Calculated properties

LAK on r2SCAN geometries predicts that ZnTe (F-43m) with As replacing 3.12% of the Te atoms (5.6×10²⁰ cm⁻³) (periodic array of neutral dopants, at the undoped r2SCAN+rVV10 lattice, no spin-orbit coupling) (remark: not checked against measurements) has an energy of the conduction valley at L relative to the band edge (undoped host) of 0.255 eV and a change on doping in the energy of the conduction valley at L relative to the band edge of 0.022 eV.

HSE06 on r2SCAN geometries predicts that F-43m GaAs with [Zr_Ga] = 1.4×10²¹ cm⁻³ (6.25% of Ga sites) (periodic array of neutral dopants, at the undoped r2SCAN lattice, no spin-orbit coupling) (remark: not checked against measurements) has an energy of the conduction valley at L relative to the band edge (undoped host) of 0.414 eV and a change on doping in the energy of the conduction valley at L relative to the band edge of -0.096 eV.

TASK on r2SCAN geometries predicts that SiGe (F-43m) with Mn on 6.25% of the Si sites (1.5×10²¹ cm⁻³) (ordered alloy, periodic array of neutral dopants, at the undoped r2SCAN lattice, no spin-orbit coupling) (remark: not checked against measurements; its carriers are neither clearly free nor bound) has an energy of the conduction valley at L relative to the band edge (undoped host) of 0.541 eV.

DFT-r2SCAN predicts that GaSb (F-43m) with Si replacing 3.12% of the Ga atoms (5.5×10²⁰ cm⁻³) (periodic array of neutral dopants, at the undoped r2SCAN+rVV10 lattice, no spin-orbit coupling) (remark: not checked against measurements) has an energy of the conduction valley at L relative to the band edge (undoped host) of 0.194 eV, a change on doping in the energy of the conduction valley at L relative to the band edge of -0.001 eV, an energy of the conduction valley at 0.81 of the way from Γ to X relative to the band edge (undoped host) of 0.557 eV and a change on doping in the energy of the conduction valley at 0.81 of the way from Γ to X relative to the band edge of 0.017 eV.

TASK on r2SCAN geometries gives GaSb (F-43m) with Mg replacing 3.12% of the Ga atoms (5.5×10²⁰ cm⁻³) (periodic array of neutral dopants, at the undoped r2SCAN+rVV10 lattice, no spin-orbit coupling) (remark: not checked against measurements) an energy of the conduction valley at L relative to the band edge (undoped host) of 0.225 eV, a change on doping in the energy of the conduction valley at L relative to the band edge of -0.027 eV, an energy of the conduction valley at 0.81 of the way from Γ to X relative to the band edge (undoped host) of 0.684 eV and a change on doping in the energy of the conduction valley at 0.81 of the way from Γ to X relative to the band edge of -0.046 eV.

DFT-r2SCAN gives GaSb (F-43m) with Cd replacing 3.12% of the Ga atoms (5.5×10²⁰ cm⁻³) (periodic array of neutral dopants, at the undoped r2SCAN+rVV10 lattice, no spin-orbit coupling) (remark: not checked against measurements) an energy of the conduction valley at L relative to the band edge (undoped host) of 0.194 eV, a change on doping in the energy of the conduction valley at L relative to the band edge of -0.011 eV, an energy of the conduction valley at 0.81 of the way from Γ to X relative to the band edge (undoped host) of 0.557 eV and a change on doping in the energy of the conduction valley at 0.81 of the way from Γ to X relative to the band edge of -0.010 eV.

HSE06 on r2SCAN geometries predicts that F-43m AlSb with [Te_Sb] = 1.1×10²¹ cm⁻³ (6.25% of Sb sites) (periodic array of neutral dopants, at the undoped r2SCAN+rVV10 lattice, no spin-orbit coupling) (remark: not checked against measurements) has an energy of the conduction valley at L relative to the band edge (undoped host) of 0.191 eV, a change on doping in the energy of the conduction valley at L relative to the band edge of -0.003 eV, an energy of the conduction valley at Γ relative to the band edge (undoped host) of 0.524 eV and a change on doping in the energy of the conduction valley at Γ relative to the band edge of -0.069 eV.

DFT-r2SCAN gives SiGe (F-43m) with V replacing 1.56% of the Ge atoms (3.7×10²⁰ cm⁻³) (ordered alloy, periodic array of neutral dopants, at the undoped r2SCAN lattice, no spin-orbit coupling) (remark: not checked against measurements) an energy of the conduction valley at L relative to the band edge (undoped host) of 0.421 eV and a change on doping in the energy of the conduction valley at L relative to the band edge of -0.008 eV.

DFT-r2SCAN gives GaSb (F-43m) with In replacing 3.12% of the Ga atoms (5.5×10²⁰ cm⁻³) (periodic array of neutral dopants, at the undoped r2SCAN+rVV10 lattice, no spin-orbit coupling) (remark: not checked against measurements) an energy of the conduction valley at L relative to the band edge (undoped host) of 0.194 eV, a change on doping in the energy of the conduction valley at L relative to the band edge of -0.010 eV, an energy of the conduction valley at 0.81 of the way from Γ to X relative to the band edge (undoped host) of 0.557 eV and a change on doping in the energy of the conduction valley at 0.81 of the way from Γ to X relative to the band edge of -0.018 eV.

LAK on r2SCAN geometries gives AlSb (F-43m) with Si replacing 3.12% of the Sb atoms (5.4×10²⁰ cm⁻³) (periodic array of neutral dopants, at the undoped r2SCAN+rVV10 lattice, no spin-orbit coupling) (remark: not checked against measurements) an energy of the conduction valley at L relative to the band edge (undoped host) of 0.216 eV, a change on doping in the energy of the conduction valley at L relative to the band edge of -0.002 eV, an energy of the conduction valley at Γ relative to the band edge (undoped host) of 0.706 eV and a change on doping in the energy of the conduction valley at Γ relative to the band edge of -0.009 eV.

LAK on r2SCAN geometries predicts that SiGe (F-43m) with N replacing 0.926% of the Ge atoms (2.2×10²⁰ cm⁻³) (ordered alloy, periodic array of neutral dopants, at the undoped r2SCAN lattice, site symmetry 3m, no spin-orbit coupling) (remark: not checked against measurements) has an energy of the conduction valley at L relative to the band edge (undoped host) of 0.451 eV and a change on doping in the energy of the conduction valley at L relative to the band edge of 0.052 eV.

DFT-r2SCAN gives GaSb (F-43m) with Sn replacing 3.12% of the Sb atoms (5.5×10²⁰ cm⁻³) (periodic array of neutral dopants, at the undoped r2SCAN+rVV10 lattice, no spin-orbit coupling) (remark: not checked against measurements) an energy of the conduction valley at L relative to the band edge (undoped host) of 0.194 eV, a change on doping in the energy of the conduction valley at L relative to the band edge of -0.020 eV, an energy of the conduction valley at 0.81 of the way from Γ to X relative to the band edge (undoped host) of 0.557 eV and a change on doping in the energy of the conduction valley at 0.81 of the way from Γ to X relative to the band edge of -0.030 eV.

TASK on r2SCAN geometries gives GaAs (F-43m) with B replacing 3.12% of the Ga atoms (6.9×10²⁰ cm⁻³) (periodic array of neutral dopants, at the undoped r2SCAN lattice, no spin-orbit coupling) (remark: not checked against measurements) an energy of the conduction valley at L relative to the band edge (undoped host) of 0.337 eV and a change on doping in the energy of the conduction valley at L relative to the band edge of 0.086 eV.